DFT results

InGaAsSb(11-20) (#160), d_slab = 4.4 Å | PBE | electron affinity χ: 3.75 eV
Hg5S3Se2(11-20) (#160), d_slab = 4.2 Å | LDA | electron affinity χ: 4.17 eV
HfZrO4 (I41/a), (110) surface, 5.4 Å film | HSE06@PBE | electron affinity χ: 1.66 eV
In2TeSe (#156), 2D sheet, 3L | SCAN (remark: doubtful) | electron affinity χ: 4.69 eV
InGaN2(11-20) (#160), d_slab = 6.8 Å | HSE06@PBE | electron affinity χ: 4.53 eV
Sn3V2O8 (C2), sheet, 2 layers | LDA+U | electron affinity χ: 3.58 eV
BiSbTe3 (#160), 2D sheet, 2L | r2SCAN+rVV10 (remark: doubtful) | electron affinity χ: 4.26 eV
Mo2S3Se, 2D sheet | HSE06@PBE (remark: doubtful) | electron affinity χ: 3.83 eV
AlN (Fm-3m), (110) surface, 22.9 Å film | PBE+D4 | electron affinity χ: 3.26 eV; vs expt.: AlN (phase not stated): electron affinity = 1.9 eV (clean surface, approximate)
Ba2SnO4 (barium orthostannate), (001)-oriented slab, ~13 Å thick | WC | electron affinity χ: 1.26 eV
β-lithium gallate(100), d_slab = 8.1 Å | PBEsol | electron affinity χ: 3.76 eV
Ta2O5 (tantalum pentoxide) (#65), (010) face, d_slab = 19.7 Å | PBE | electron affinity χ: 4.64 eV; vs expt.: Ta2O5 (phase not stated): electron affinity = 3.3 eV